{"formula": "orthorhombic SrCaMgSbAs", "sg": "#36", "case": "at 600 K", "xc": "r2SCAN+rVV10", "a-axis lattice thermal conductivity of a single 100 nm grain [W/m·K]": 1.5, "b-axis κ_ph within one 100 nm crystallite [W/m·K]": 0.93, "lattice thermal conductivity along the c axis within a single 100 nm grain [W/m·K]": 0.96}
{"formula": "Eu2HoTaO6", "sg": "P21/c", "case": "at 300 K", "xc": "r2SCAN", "a-axis lattice thermal conductivity of a single 100 nm grain [W/m·K]": 2.6, "b-axis κ_ph within one 100 nm crystallite [W/m·K]": 2.7, "lattice thermal conductivity along the c axis within a single 100 nm grain [W/m·K]": 2.7}
{"formula": "hexagonal Y3CuGeSe7", "sg": "#173", "case": "at 300 K", "xc": "r2SCAN", "a-axis lattice thermal conductivity of a single 100 nm grain [W/m·K]": 1.0, "b-axis κ_ph within one 100 nm crystallite [W/m·K]": 1.0, "lattice thermal conductivity along the c axis within a single 100 nm grain [W/m·K]": 1.1}
{"formula": "orthorhombic Gd3SbO7", "sg": "#63", "case": "at 300 K", "xc": "r2SCAN", "a-axis lattice thermal conductivity of a single 100 nm grain [W/m·K]": 1.4, "b-axis κ_ph within one 100 nm crystallite [W/m·K]": 1.4, "lattice thermal conductivity along the c axis within a single 100 nm grain [W/m·K]": 2.2}
{"formula": "monoclinic Fe(PO4)F", "sg": "#15", "case": "at 300 K", "xc": "r2SCAN+U", "a-axis lattice thermal conductivity of a single 100 nm grain [W/m·K]": 4.2, "b-axis κ_ph within one 100 nm crystallite [W/m·K]": 1.7, "lattice thermal conductivity along the c axis within a single 100 nm grain [W/m·K]": 3.8}
{"formula": "orthorhombic Sm2US5 (samarium uranium sulfide)", "sg": "#62", "case": "at 600 K", "xc": "r2SCAN", "a-axis lattice thermal conductivity of a single 100 nm grain [W/m·K]": 0.91, "b-axis κ_ph within one 100 nm crystallite [W/m·K]": 1.1, "lattice thermal conductivity along the c axis within a single 100 nm grain [W/m·K]": 1.0}
{"formula": "Ba3Mg2Cu2P4", "sg": "P-3m1", "case": "at 600 K", "xc": "r2SCAN", "a-axis lattice thermal conductivity of a single 100 nm grain [W/m·K]": 1.3, "b-axis κ_ph within one 100 nm crystallite [W/m·K]": 1.3, "lattice thermal conductivity along the c axis within a single 100 nm grain [W/m·K]": 0.87}
{"formula": "VBr2", "sg": "P-3m1", "case": "at 300 K", "xc": "r2SCAN+U+rVV10", "a-axis lattice thermal conductivity of a single 100 nm grain [W/m·K]": 9.7, "b-axis κ_ph within one 100 nm crystallite [W/m·K]": 9.7, "lattice thermal conductivity along the c axis within a single 100 nm grain [W/m·K]": 0.82}
{"formula": "SrMgV(PO4)2", "sg": "P-1", "case": "at 600 K", "xc": "r2SCAN+U", "a-axis lattice thermal conductivity of a single 100 nm grain [W/m·K]": 1.7, "b-axis κ_ph within one 100 nm crystallite [W/m·K]": 1.3, "lattice thermal conductivity along the c axis within a single 100 nm grain [W/m·K]": 1.3}
{"formula": "tetragonal CoGa2Se4 (cobalt gallium selenide)", "sg": "#82", "case": "at 300 K", "xc": "r2SCAN", "a-axis lattice thermal conductivity of a single 100 nm grain [W/m·K]": 4.3, "b-axis κ_ph within one 100 nm crystallite [W/m·K]": 4.3, "lattice thermal conductivity along the c axis within a single 100 nm grain [W/m·K]": 5.5}
{"formula": "Ca5VN5", "sg": "Pbcm", "case": "at 300 K", "xc": "r2SCAN", "a-axis lattice thermal conductivity of a single 100 nm grain [W/m·K]": 3.1, "b-axis κ_ph within one 100 nm crystallite [W/m·K]": 2.8, "lattice thermal conductivity along the c axis within a single 100 nm grain [W/m·K]": 3.7}
{"formula": "tetragonal HfZrON2", "sg": "#107", "case": "at 300 K", "xc": "r2SCAN", "a-axis lattice thermal conductivity of a single 100 nm grain [W/m·K]": 11, "b-axis κ_ph within one 100 nm crystallite [W/m·K]": 11, "lattice thermal conductivity along the c axis within a single 100 nm grain [W/m·K]": 7.6}